{"compound": "ferroelectric lithium metaniobate", "space_group": "R3c, rhombohedral", "system": "As substituting for Nb", "method": "r2SCAN with HSE06 band edges", "minimum stable charge state [e]": -2}
{"compound": "bixbyite diindium trioxide", "space_group": "Ia-3, cubic", "system": "Ru substituting for In, on the 8a site with 6 O neighbours at a mean 2.18 Å", "method": "DD-RSH-CAM", "remark": "a further charge may be stable", "minimum stable charge state [e]": 0.00}
{"compound": "alpha-GeTe", "space_group": "R3m", "system": "Al on Ge's site", "method": "DD-RSH-CAM", "remark": "this method missed its lab check", "minimum stable charge state [e]": -1}
{"compound": "CuAu-ordered GaAlAs2", "space_group": "P-4m2, tetragonal", "system": "Ru substituting for Ga, an ordered alloy", "method": "HSE06", "remark": "a charge may not be stable", "minimum stable charge state [e]": -2}